tetragonal Mg₃BeN₂O (space group P4/mmm, #123) / r2SCAN / cell volume per atom: 10.2 Å³/atom
tetragonal ordered Mg₀.₅Zn₀.₅S (space group I-42d, #122) / PBEsol / lowest zone-centre optic mode frequency (negative when imaginary): 97.03 cm-1 / mean high-frequency relative permittivity: 5.012 / n_avg (long-wavelength limit, mean over directions): 2.239 / n_e − n_o: 0.017
TaCo5 (space group Cmmm) / PBEsol / lowest zone-centre optic mode frequency (negative when imaginary): 134.6 cm-1
hexagonal LuPtP (space group P-6m2, #187) / r2SCAN / mean density of states in a window of roughly ±0.2 eV centred on E_F: 0.327 states/eV per atom / average v_F: 6.392 10⁵ m/s
tetragonal Ti₂Pt₂NiCuAl₂ (space group P-4m2, #115), at 5 GPa / PBEsol (remark: without LO-TO splitting) / highest optical phonon frequency at Γ: 349 cm-1
monoclinic Mg₄NbPN₆ (space group Cm, #8) / r2SCAN / ⟨d⟩ from the Nb site to its 4 NNs: 1.944 Å
orthorhombic SrAl₂Te₄ (space group Cccm, #66) / r²SCAN+D3(BJ)-ATM / average electron effective mass: 0.31 m0
orthorhombic ZnSiAsP (space group I2₁2₁2₁, #24) / r2SCAN / mean high-frequency relative permittivity: 10.18 / n_avg (long-wavelength limit, mean over directions): 3.191
trigonal ordered TiS₀.₅Se₁.₅ (space group P-3m1, #164) / r²SCAN+rVV10 / lowest zone-centre optic mode frequency (negative when imaginary): 42.41 cm-1
tetragonal Ti₄MoCo₃ (space group P4/mmm, #123) / PET-OMat-S (machine-learned potential) / ΔE_f: -0.32 eV atom⁻¹
Sc3SbTe2 (space group Immm) / HSE06 / cell volume per atom: 25.2 Å³/atom
epsilon-tetramanganese nitride, +1.5% axial strain along [001] at fixed cross-section / LDA / mean density of states in a window of roughly ±0.2 eV centred on E_F: 1.321 states/eV per atom / spin polarization near the Fermi level: 11.09 % / maximum local spin moment: 3.182 Bohr magnetons; vs experimental value: unstrained Mn4N (perovskite type, Pm-3m): ordered moment = 0.9 μB (for Mn, Mn(f) site, antiparallel to Mn(e))